First-principles data

Calculations on a gain peak (mostly the symmetric stretch of H bonded to Mo and Si) in the infrared difference spectrum (after less before, reacting groups only, field normal to the surface, 20 cm-1 line width) of the step SiH2Cl2 → SiH2Cl* + Cl* on adsorbate-free Mo(110) (1.1 nm² cell) with r2SCAN+rVV10 (remark: not checked against measurements; the product may have lower forms) yield an infrared intensity gained (per cell, as that of one line of the same height) of 31 km/mol. Calculations on a gain peak (mostly the C-H stretch of CH bonded to two C and Hf) in the infrared difference spectrum (after less before, reacting groups only, field normal to the surface, 20 cm-1 line width) of the step Si-H* + Hf(MeCp)2Me(OMe) → Si-Hf(MeCp)2(OMe)* + CH4 on Si(100)-(2×1), with one H on each dimer atom (1.2 nm² cell) with r2SCAN+rVV10 (remark: not checked against measurements; the product may have lower forms) yield an infrared intensity gained (per cell, as that of one line of the same height) of 2.6 km/mol. Calculations on a gain peak (mostly the rock of CH3 bonded to N; the 3rd highest in wavenumber of 3 such) in the infrared difference spectrum (after less before, reacting groups only, field normal to the surface, 20 cm-1 line width) of the step Hf(NMe2)4 → Hf(NMe2)3* + NMe2* on clean AlN(10-10) (0.9 nm² cell) with r2SCAN+rVV10 (remark: not checked against measurements; the product may have lower forms) yield an infrared intensity gained (per cell, as that of one line of the same height) of 1.2 km/mol. Calculations on a gain peak (mostly the O-H stretch of weakly hydrogen-bonded OH bonded to Si) in the infrared difference spectrum (after less before, reacting groups only, field normal to the surface, 20 cm-1 line width) of the step O-H* + O-Ru(EtCp)* → (O)2Ru* + EtCpH (earlier: Ru(EtCp)(dmpd) binds at O-H and loses dmpd as Hdmpd; dmpd = 2,4-dimethylpentadienyl) on amorphous SiO2 with 4.1 OH per nm² (1.5 nm² cell) with r2SCAN+rVV10 (remark: not checked against measurements; one small patch, and a learned potential made the glass; the product may have lower forms) yield an infrared intensity gained (per cell, as that of one line of the same height) of 56 km/mol. With r2SCAN+rVV10, we obtain for a gain peak (mostly the C-H stretch of CH3 bonded to N; the higher in wavenumber of 2 such) in the infrared difference spectrum (after less before, reacting groups only, field normal to the surface, 20 cm-1 line width) of the step Ge-H* + SiMe3(NMe2) → Ge-NMe2* + SiHMe3 on Ge(100)-(2×1), with one H on each dimer atom (1.3 nm² cell) (remark: not checked against measurements; the product may have lower forms) an infrared intensity gained (per cell, as that of one line of the same height) of 27 km/mol. Calculations on a gain peak (mostly the scissor of NH2 bonded to Hf) in the infrared difference spectrum (after less before, reacting groups only, field normal to the surface, 20 cm-1 line width) of the step N-HfCl2(NH2)* + NH3 → N-HfCl(NH2)2* + HCl (earlier: HfCl4 binds at N-H and loses Cl as HCl, then NH3 replaces the grafted group's Cl with NH2, releasing HCl) on β-Si3N4(0001) with 6.0 NH2 and 6.0 NH per nm² (1.5 nm² cell) with r2SCAN+rVV10 (remark: not checked against measurements; the product may have lower forms) yield an infrared intensity gained (per cell, as that of one line of the same height) of 28 km/mol. Calculations on a gain peak (mostly the O-H stretch of hydrogen-bonded OH bonded to two Hf; the higher in wavenumber of 2 such) in the infrared difference spectrum (after less before, reacting groups only, field normal to the surface, 20 cm-1 line width) of the step O-HfCl3* + H2O → O-HfCl2(OH)* + HCl (earlier: HfCl4 binds at O-H and loses Cl as HCl) on amorphous HfO2 surface with 6.7 OH groups per nm² (1.2 nm² cell) with r2SCAN+rVV10 (remark: not checked against measurements; one small patch, and a learned potential made the glass; the product may have lower forms) yield an infrared intensity gained (per cell, as that of one line of the same height) of 27 km/mol.